Calculated properties

a HfNZr(012) slab in Pmn2₁ was studied in RPBE (remark: on the Hf side of (012), next to Hf and Zr), where its activation barrier Ea for N₂(ads) dissociation calculated with the RPBE functional equals 0.48 eV and its final-state energy EFS for N₂ dissociation (adjacent fragments, RPBE) equals -5.52 eV.